CaSc2Se3 (space group P-3m1) was studied in r2SCAN, from the optical spectrum, where its intraband plasma energy ħω_p equals 3.04 eV.